DFT results

gaseous Ag(OtBu) by PBE0-D3(BJ) -> R(Ag-O), central atom-ligand 2.029 Å, q(Ag) of the central atom, IAO 0.59 e, q(Ag) of the central atom from Bader analysis 0.55 e